Simulation summary

formula  system  method  remark  result
non-crystalline Ga-Zn oxide of metal composition Ga:Zn = 2:1  Ga atom (bonded to 5 O; 3.05 Å from the defect) at interstitial H (charge -1; as a hydroxyl; nearest metals Ga at 2.4 Å, Ga at 2.6 Å, Ga at 2.8 Å, Ga at 2.9 Å and Ga at 3.1 Å)  r2SCAN meta-GGA  such values missed their lab check; a learned potential made the glass; metals trap two of the electrons  C_Q (e²qQ/h) of ⁷¹Ga 18.3 MHz; quadrupolar asymmetry parameter ηQ 0.40
In-Ga-Zn oxide (amorphous, 3:2:1 metal atomic ratio)  Ga atom (bonded to 6 O; to 5 O without the defect; 2.46 Å from the defect) at interstitial H (charge -1; as a hydroxyl; nearest metals Zn at 2.4 Å, Ga at 2.4 Å, Ga at 2.5 Å, Ga at 2.7 Å and In at 2.9 Å)  LAK on r2SCAN geometries  such values missed their lab check; a learned potential made the glass; metals trap two of the electrons, and in HSE06 such forms are almost never as stable as charge +1; includes a lasting rearrangement of the glass  C_Q (e²qQ/h) of ⁷¹Ga 4.2 MHz
non-crystalline In-Ga oxide of metal composition In:Ga = 2:1  Ga atom (bonded to 5 O at 1.86 to 2.35 Å), no defects, quench #7  r2SCAN meta-GGA  such values missed their lab check; a learned potential made the glass  C_Q (e²qQ/h) of ⁷¹Ga 19.5 MHz; quadrupolar asymmetry parameter ηQ 0.87
In-Ga-Zn oxide (amorphous, 2:3:1 metal atomic ratio)  Ga atom (bonded to 5 O; 3.06 Å from the defect) at an O vacancy holding two H (charge 0; as two H on metals; the missing O was bonded to 1 In and 2 Ga; nearest metals In at 1.9 Å, Ga at 2.0 Å, Ga at 2.5 Å, Ga at 3.2 Å and Ga at 3.6 Å)  LAK on r2SCAN geometries  such values missed their lab check; a learned potential made the glass; includes a lasting rearrangement of the glass  C_Q (e²qQ/h) of ⁷¹Ga 11.1 MHz
non-crystalline Ga-Zn oxide of metal composition Ga:Zn = 1:1  Ga atom (neighbours O at 1.84, 1.90 and 1.90 Å; H at 1.59 Å; nearest metal Ga at 2.95 Å; 1.59 Å from the defect) at an O vacancy holding one H (charge +1; as H on metal; the missing O was bonded to 1 Ga and 3 Zn; nearest metals Ga at 1.9 Å, Zn at 2.1 Å, Zn at 2.7 Å, Ga at 2.8 Å and Zn at 3.1 Å)  r2SCAN meta-GGA  such values missed their lab check; a learned potential made the glass  C_Q (e²qQ/h) of ⁷¹Ga 15.8 MHz; quadrupolar asymmetry parameter ηQ 0.57
In-Ga-Zn oxide (amorphous, 3:1:1 metal atomic ratio)  Ga atom (bonded to 4 O; 2.91 Å from the defect) at an O vacancy holding one H (charge +1; as H on metal; the missing O was bonded to 3 In and 1 Zn; nearest metals In at 2.1 Å, In at 2.2 Å, Zn at 2.2 Å, In at 2.4 Å and Ga at 2.9 Å)  r2SCAN meta-GGA  such values missed their lab check; a learned potential made the glass  C_Q (e²qQ/h) of ⁷¹Ga -13.2 MHz; quadrupolar asymmetry parameter ηQ 0.26
amorphous Ga-Zn oxide (Ga:Zn = 5:1)  Ga atom (bonded to 5 O at 1.87 to 2.05 Å), defect-free, quenched sample 3  HSE06 on r2SCAN geometries  such values missed their lab check; a learned potential made the glass  C_Q (e²qQ/h) of ⁷¹Ga 23.4 MHz
non-crystalline In-Ga oxide of metal composition In:Ga = 1:5  Ga atom (bonded to 5 O; to 4 O without the defect; 3.16 Å from the defect) at an O vacancy with two H 4.0 and 5.8 Å away (charge +2; as one H on metal and a hydroxyl; the missing O was bonded to 3 Ga; the metals nearest to the vacant site are Ga at 2.1 Å, Ga at 2.2 Å, Ga at 2.6 Å, Ga at 2.8 Å and Ga at 3.0 Å)  HSE06 on r2SCAN geometries  such values missed their lab check; a learned potential made the glass; includes a lasting rearrangement of the glass  C_Q (e²qQ/h) of ⁷¹Ga -22.3 MHz
In-Ga-Zn oxide (amorphous, 1:3:6 metal atomic ratio)  Ga atom (bonded to 4 O; 2.93 Å from the defect) at an O vacancy holding one H (charge +1; as H on metal; the missing O was bonded to 1 Ga and 3 Zn; nearest metals Zn at 1.8 Å, Zn at 1.8 Å, Zn at 2.7 Å, Zn at 2.9 Å and Ga at 2.9 Å)  r2SCAN meta-GGA  such values missed their lab check; a learned potential made the glass; includes a lasting rearrangement of the glass  C_Q (e²qQ/h) of ⁷¹Ga -16.0 MHz; quadrupolar asymmetry parameter ηQ 0.68
Ga₂O₃ in the amorphous state  Ga atom (bonded to 3 O and 1 H; to 4 O without the defect; 1.71 Å from the defect) at an O vacancy holding one H (charge +1; as H on metal; the missing O was bonded to 3 Ga; nearest metals Ga at 1.9 Å, Ga at 1.9 Å, Ga at 2.2 Å, Ga at 3.2 Å and Ga at 3.4 Å)  HSE06 on r2SCAN geometries  such values missed their lab check; a learned potential made the glass  C_Q (e²qQ/h) of ⁷¹Ga 20.1 MHz
In-Ga-Zn oxide (amorphous, 1:2:1 metal atomic ratio)  Ga atom (with a share of the trapped electrons; neighbours O at 1.90, 1.92 and 1.93 Å; nearest metal Zn at 2.49 Å; 1.69 Å from the defect) at an O vacancy (charge 0; the missing O was bonded to 2 Ga and 1 Zn; nearest metals Zn at 1.6 Å, Ga at 1.7 Å, Ga at 2.3 Å, Ga at 2.8 Å and Zn at 3.7 Å)  r2SCAN meta-GGA  such values missed their lab check; a learned potential made the glass  C_Q (e²qQ/h) of ⁷¹Ga -23.2 MHz; quadrupolar asymmetry parameter ηQ 0.52
In-Ga-Zn oxide (amorphous, 1:3:2 metal atomic ratio)  Ga atom (bonded to 4 O; 3.31 Å from the defect) at an O vacancy holding one H (charge +1; as H on metal; the missing O was bonded to 2 In, 1 Ga and 1 Zn; nearest metals In at 2.0 Å, Zn at 2.1 Å, In at 2.4 Å, Ga at 3.0 Å and Ga at 3.3 Å)  HSE06 on r2SCAN geometries  such values missed their lab check; a learned potential made the glass  C_Q (e²qQ/h) of ⁷¹Ga -15.7 MHz
non-crystalline In-Ga oxide of metal composition In:Ga = 1:2  Ga atom (bonded to 5 O; 3.55 Å from the defect) at an O vacancy holding one H (charge +1; as H on metal; the missing O was bonded to 1 In and 2 Ga; nearest metals Ga at 1.7 Å, In at 2.2 Å, Ga at 2.4 Å, In at 3.2 Å and Ga at 3.6 Å)  HSE06 on r2SCAN geometries  such values missed their lab check; a learned potential made the glass; the sign means little, as η is near 1  C_Q (e²qQ/h) of ⁷¹Ga -14.0 MHz
In-Ga-Zn oxide (amorphous, 5:1:6 metal atomic ratio)  Ga atom (bonded to 4 O; 2.47 Å from the defect) at an O vacancy holding two H (charge +2; as one H on metal and a hydroxyl; the missing O was bonded to 4 Zn; nearest metals Zn at 1.9 Å, Zn at 1.9 Å, Zn at 2.0 Å, Zn at 2.0 Å and Ga at 3.6 Å)  HSE06 on r2SCAN geometries  such values missed their lab check; a learned potential made the glass  C_Q (e²qQ/h) of ⁷¹Ga -12.2 MHz
In-Ga-Zn oxide (amorphous, 2:1:2 metal atomic ratio)  Ga atom (bonded to 4 O; 3.36 Å from the defect) at interstitial H (charge -1; as H on metal; nearest metals Ga at 1.6 Å, Ga at 1.9 Å, Zn at 3.1 Å, In at 3.1 Å and Ga at 3.4 Å)  HSE06 on r2SCAN geometries  such values missed their lab check; a learned potential made the glass; usually not the lowest form at this charge; includes a lasting rearrangement of the glass  C_Q (e²qQ/h) of ⁷¹Ga -20.0 MHz
In-Ga-Zn oxide (amorphous, 1:4:1 metal atomic ratio)  Ga atom (bonded to 4 O; 2.85 Å from the defect) at interstitial H (charge -1; as H on metal; nearest metals In at 1.9 Å, Ga at 1.9 Å, Zn at 2.6 Å, Ga at 2.8 Å and Zn at 3.1 Å)  LAK on r2SCAN geometries  such values missed their lab check; a learned potential made the glass; usually not the lowest form at this charge; includes a lasting rearrangement of the glass  C_Q (e²qQ/h) of ⁷¹Ga -19.8 MHz
In-Ga-Zn oxide (amorphous, 5:1:3 metal atomic ratio)  Ga atom (bonded to 4 O at 1.81 to 1.89 Å) (the higher in coupling of 2 such), no defects, quench #5  r2SCAN meta-GGA  such values missed their lab check; a learned potential made the glass  C_Q (e²qQ/h) of ⁷¹Ga -9.8 MHz; quadrupolar asymmetry parameter ηQ 0.26
In-Ga-Zn oxide (amorphous, 1:1:4 metal atomic ratio)  Ga atom (bonded to 5 O and 1 H; to 5 O without the defect; 1.85 Å from the defect) at interstitial H (charge -1; as H on metal; nearest metals Zn at 1.8 Å, Ga at 1.8 Å, Zn at 2.2 Å, Zn at 2.5 Å and Zn at 2.7 Å)  r2SCAN meta-GGA  such values missed their lab check; a learned potential made the glass; usually not the lowest form at this charge  C_Q (e²qQ/h) of ⁷¹Ga -20.0 MHz; quadrupolar asymmetry parameter ηQ 0.73
non-crystalline In-Ga oxide of metal composition In:Ga = 1:1  Ga atom (neighbours O at 1.83, 1.85 and 1.89 Å; H at 1.65 Å; nearest metal Ga at 3.19 Å; 1.64 Å from the defect) at an O vacancy holding one H (charge +1; as H on metal; the missing O was bonded to 1 In and 2 Ga; nearest metals Ga at 1.6 Å, In at 2.2 Å, Ga at 2.8 Å, In at 3.4 Å and Ga at 3.6 Å)  LAK on r2SCAN geometries  such values missed their lab check; a learned potential made the glass; includes a lasting rearrangement of the glass  C_Q (e²qQ/h) of ⁷¹Ga 12.0 MHz; quadrupolar asymmetry parameter ηQ 0.28